{"compound": "vacuum-separated HfO2 (001) slab containing 6 cation planes and constructed from the non-centrosymmetric orthorhombic structure (space group Pca2_1)", "system": "polar axis c, at -3% biaxial strain, bare, faces named by its polarization as cut", "method": "HSE06 on r2SCAN+rVV10 geometries", "remark": "not checked against measurements", "energy of the equally strained crystal that it was cut from relative to the bulk monoclinic (P21/c) phase without strain [meV per cation]": 176.0}
{"compound": "vacuum-separated Hf0.5Zr0.5O2 (011) slab containing 8 cation planes and constructed from the non-centrosymmetric orthorhombic structure (space group Pca2_1)", "system": "polar axis c, Hf and Zr in alternate planes, at -3% biaxial strain, bare, faces named by its polarization as cut", "method": "HSE06 on r2SCAN+rVV10 geometries", "remark": "not checked against measurements", "energy of the equally strained crystal that it was cut from relative to the bulk monoclinic (P21/c) phase without strain [meV per cation]": 141.5}
{"compound": "unsupported (100) nanosheet comprising 6 cationic layers of antipolar Pbca-ZrO2", "system": "indexed on a 10.1 × 5.3 × 5.1 Å cell, at +3% biaxial strain, bare", "method": "PBEsol on r2SCAN+rVV10 geometries", "remark": "not checked against measurements", "energy of the equally strained crystal that it was cut from relative to the bulk monoclinic (P21/c) phase without strain [meV per cation]": 123.4}